Calculated properties

MnCr2SiSe6 [R3], +2% biaxial strain in the (0001) plane / HSE06 / maximum spin magnetic moment on a single atom: 4.557 μ_B / E_strained − E_unstrained: 7.195 meV per atom / average in-plane normal stress (+ tensile, − compressive): 2.769 GPa
TaMn2P2 [No. 139] / RPA@r2SCAN (remark: doubtful: it includes the strain energy of another functional's geometry) / E_form: -0.39 eV atom⁻¹
FeZnPb2O6 [No. 146] / SOGGA / calculated band gap: 0.00 eV
GaAl4As4Sb [No. 44], -1.5% biaxial strain in the (001) plane / r2SCAN / E_strained − E_unstrained: 4.015 meV per atom / average in-plane normal stress (+ tensile, − compressive): -1.796 GPa
orthorhombic Ni2Si, -1% uniaxial strain along [010] / r2SCAN+rVV10 / calculated band gap: 0.00 eV; vs experiment: unstrained Ni2Si (Pnma): band gap 0 eV (metallic, no gap)
MgZn3S2Se2 [No. 160] / HSE06 (remark: doubtful: it includes the strain energy of another functional's geometry) / E_form: -1.01 eV atom⁻¹
CaYPTe [No. 160] / SevenNet-0 (machine-learned potential) (remark: without LO-TO splitting) / top zone-centre optical mode: 240 cm⁻¹
Pb2ZnF6 [No. 139] / HSE06 / threshold energy for strong absorption (10 per micrometer): 6.417 eV / reflectivity at 589 nm: 6.951 % / 589 nm refractive index: 1.716 / k (589 nm): 0.000 / 193 nm refractive index: 2.496 / k (193 nm): 0.141
Ba6SiGeO2 [I-42m], -1.5% uniaxial strain along [110] / r2SCAN / mean ε_trans: 0.352 %
C2H8MgN2O4S2 [No. 14], at 8 GPa / HSEsol / calculated direct gap Eg,dir: 4.930 eV
BaSrCd2Zn2N4 [No. 38] / r2SCAN / volume: 17.8 Å³/atom
Rb2GeSb2 [No. 72] / BEEF-vdW / hole effective mass (harmonic mean over directions): 0.761 m₀
Zn2PbSe4 [No. 82], on the lattice of Zn2SnSe4 / evGW@r2SCAN / calculated direct gap Eg,dir: 0.893 eV
IrTi4Al5 [No. 123] / PBEsol (remark: without LO-TO splitting) / top zone-centre optical mode: 379 cm⁻¹
Ni3GaVSe8 [No. 160], on the lattice of Mn3GaVSe8 / PBEsol / average nearest-neighbor distance: 2.367 Å / mean bond length between the Ni site and its 6 nearest neighbours: 2.435 Å
Sc2SbO2 [No. 139] / r2SCAN / volume: 16.6 Å³/atom
Ba4AsTe3 [No. 221] / r2SCAN / bulk modulus K: 31 GPa
Cs3SeO4F [No. 140] / PBEsol / average electron effective mass: 0.53 m₀
BiAgSeTe [No. 166] / PBEsol / hole effective mass (harmonic mean over directions): 0.433 m₀
Zr2PtNi3In2 [P-4m2] / HSE06 / density of states within about 0.2 eV of the Fermi energy: 0.537 states/eV per atom
As [No. 74] / mTASK / density of states within about 0.4 eV of the Fermi energy: 0.075 states/eV per atom
HfTiMo2N2 [No. 6] / r2SCAN / volume: 12.7 Å³/atom
CuZn2P2O8 [No. 2], -2.4% biaxial strain in the (100) plane / PBEsol+DMFT / largest persistent d-electron local moment in the paramagnet: 0.874 μ_B / max. instantaneous d moment: 0.943 μ_B
LaLu5IrSe2 [No. 38] / r2SCAN / volume: 24.1 Å³/atom